Q: What does r²SCAN+rVV10 give for Mg<sub>2</sub>RhAg in P4/mmm, #123?
A: The crystallographic density D<sub>x</sub> is 6.70 g/cm3, the signed distance to the hull of all other phases (positive above) is -1 meV atom⁻¹, the cohesive energy of the solid is 3.52 eV per atom and the DOS at E<sub>F</sub> is 0.31 per eV per atom.

Q: What does DFT (r2SCAN) give for Ag3InF6 in P21/c?
A: The crystallographic density D<sub>x</sub> is 6.19 g/cm3, the signed distance to the hull of all other phases (positive above) is 13 meV atom⁻¹ and the cohesive energy of the solid is 3.44 eV per atom.

When YBiTe3 (Bi2Te2S type, R-3m) is measured, the density is 6.7 g/cm³ (X-ray density).
Q: What does rev-vdW-DF2 give for YBiTe<sub>3</sub> in R3m, #160?
A: The crystallographic density D<sub>x</sub> is 6.59 g/cm3 and the signed distance to the hull of all other phases (positive above) is 22 meV atom⁻¹.

Q: What does DFT (r2SCAN) give for Y8C3O2 in C2/m?
A: The crystallographic density D<sub>x</sub> is 5.03 g/cm3, the signed distance to the hull of all other phases (positive above) is 34 meV atom⁻¹, the cohesive energy of the solid is 6.00 eV per atom and the DOS at E<sub>F</sub> is 0.48 per eV per atom.

Q: What does DFT (r2SCAN) give for Pr<sub>2</sub>RuIrSi<sub>2</sub> in P-4m2, #115?
A: The crystallographic density D<sub>x</sub> is 8.39 g/cm3, the signed distance to the hull of all other phases (positive above) is -2 meV atom⁻¹ and the DOS at E<sub>F</sub> is 0.43 per eV per atom.

Q: What does DFT (r2SCAN) give for NbRuP in Pnma, #62?
A: The crystallographic density D<sub>x</sub> is 8.84 g/cm3, the signed distance to the hull of all other phases (positive above) is -153 meV atom⁻¹, the cohesive energy of the solid is 6.30 eV per atom and the DOS at E<sub>F</sub> is 0.22 per eV per atom.

Task: estimate the HSEsol result for Ag<sub>8</sub>In<sub>8</sub>Te<sub>15</sub>Se in C2, #5.
Answer: crystallographic density D<sub>x</sub> 6.04 g/cm3 and signed distance to the hull of all other phases (positive above) 2 meV atom⁻¹

Q: What does DFT (LDA) give for Sc<sub>4</sub>SeS<sub>3</sub> in Cmmm, #65?
A: The crystallographic density D<sub>x</sub> is 4.28 g/cm3, the signed distance to the hull of all other phases (positive above) is 41 meV atom⁻¹ and the DOS at E<sub>F</sub> is 0.45 per eV per atom.

Task: estimate the r²SCAN+rVV10 result for Sc3CO2 in Immm.
Answer: crystallographic density D<sub>x</sub> 4.31 g/cm3, signed distance to the hull of all other phases (positive above) -46 meV atom⁻¹, cohesive energy of the solid 6.96 eV per atom and DOS at E<sub>F</sub> 0.22 per eV per atom

Task: estimate the DFT (r2SCAN) result for NaCuIn4 in Cmcm.
Answer: crystallographic density D<sub>x</sub> 6.56 g/cm3, signed distance to the hull of all other phases (positive above) 15 meV atom⁻¹, cohesive energy of the solid 2.57 eV per atom and DOS at E<sub>F</sub> 0.30 per eV per atom

Q: What does PBE0 give for Ba<sub>16</sub>MnHf<sub>7</sub>O<sub>32</sub> in P4/mmm, #123?
A: The crystallographic density D<sub>x</sub> is 7.25 g/cm3 and the signed distance to the hull of all other phases (positive above) is 7 meV atom⁻¹.

Task: estimate the DFT (r2SCAN) result for Np<sub>2</sub>Ir<sub>3</sub>Ge in P6<sub>3</sub>/mmc, #194.
Answer: crystallographic density D<sub>x</sub> 17.35 g/cm3, signed distance to the hull of all other phases (positive above) -23 meV atom⁻¹, cohesive energy of the solid 6.46 eV per atom and DOS at E<sub>F</sub> 0.60 per eV per atom